DFT results

[MACE-MPA-0 (machine-learned potential)] IrTiO₄(100) slab in Cmmm, d_slab = 9.6 Å: surface energy = 1.06 J/m²
[DFT-LDA] ZnCdSe₂(11-20) slab in P3m1, d_slab = 8.4 Å: surface energy = 0.38 J/m²
[PET-MAD-S 1.6 (machine-learned potential)] Pb₂SSe(11-20) slab in R-3m, d_slab = 6.4 Å (remark: doubtful: the cell's symmetry or starting geometry may have kept it from a lower structure): surface energy = 0.61 J/m²
[SevenNet-l3i5+D3(BJ) (machine-learned potential)] zirconium titanate(100) slab in C2, d_slab = 4.9 Å: surface energy = 0.88 J/m²
[DFT (PBE)] NbTaLi₂O₆(11-20) slab in R-3, d_slab = 10.3 Å (remark: doubtful: it includes the strain energy of another functional's geometry): surface energy = 0.88 J/m²
[DFT (PBEsol)] orthorhombic tridymite (silica) in C222₁, (110) slab, d_slab = 4.4 Å: surface energy = 0.57 J/m² [observed: SiO2 (amorphous): mean surface energy = 0.27 J/m² (surface enthalpy)]
[r2SCAN meta-GGA] LuNi2B2C in I4/mmm, (100) surface, 3.4 Å film (remark: doubtful: it includes the strain energy of another functional's geometry): surface energy = 2.41 J/m²
[DFT-LDA] AlIn₂Sb₃(100) slab in I-4m2, d_slab = 9.2 Å (remark: doubtful: it includes the strain energy of another functional's geometry): surface energy = 0.59 J/m²
[r2SCAN meta-GGA] TiSiGe(001) slab in P2/c, d_slab = 12.0 Å: surface energy = 1.70 J/m²
[DFT (PBE)] BiSb₃S₂Te₄(010) slab in Cm, d_slab = 6.3 Å: surface energy = 0.28 J/m²
[MEAM (force field)] L10 CuNi(110) slab in P4/mmm, d_slab = 13.8 Å: surface energy = 1.57 J/m²
[DFT (PBEsol)] NiZr₂(101) slab in I4/mcm, d_slab = 10.0 Å: surface energy = 1.98 J/m²
[DFT (PBE)] GaInAs₂(11-20) slab in P3m1, d_slab = 6.2 Å (remark: doubtful: it includes the strain energy of another functional's geometry): surface energy = 0.42 J/m²
[DFT (PBE)] AuLuGe(11-20) slab in P6₃mc, d_slab = 4.4 Å: surface energy = 1.10 J/m²
[DFT (PBEsol)] NaTl-type LiZn in Fd-3m, (111) surface, 10.5 Å film: surface energy = 0.74 J/m²
[PBE+D3(BJ)] BiMg₃(111) slab in Pm-3m, d_slab = 15.8 Å (remark: doubtful: it includes the strain energy of another functional's geometry): surface energy = 0.71 J/m²
[DFT-LDA] Sr2Ca2SiGe in Pmn21, (100) surface, 9.8 Å film (remark: doubtful: it includes the strain energy of another functional's geometry): surface energy = 0.83 J/m²
[DFT (PBE)] ReW₄(100) slab in C2/m, d_slab = 12.9 Å: surface energy = 3.51 J/m²
[BLYP] gallium(100) slab in Cmce, d_slab = 9.1 Å (remark: doubtful: it includes the strain energy of another functional's geometry): surface energy = 0.15 J/m² [observed: Ga (Cmce): mean surface energy = 0.77 J/m² (293 K)]
[DFT (PBEsol)] NiPd(10-10) slab in R-3m, d_slab = 3.8 Å: surface energy = 2.06 J/m²
[r2SCAN meta-GGA] Al2InGa3Sb6 in Cm, (010) surface, 13.1 Å film: surface energy = 0.59 J/m²
[DFT (PBE)] CsCl-type RhY(110) slab, d_slab = 7.2 Å (remark: doubtful: it includes the strain energy of another functional's geometry): surface energy = 1.26 J/m²
[PET-MAD-S 1.6 (machine-learned potential)] Al2PSb in R3m, (11-20) surface, 8.3 Å film: surface energy = 0.64 J/m²
[MACE-MPA-0 (machine-learned potential)] MgCaO₄(001) slab in P2₁/c, d_slab = 5.2 Å: surface energy = 0.68 J/m²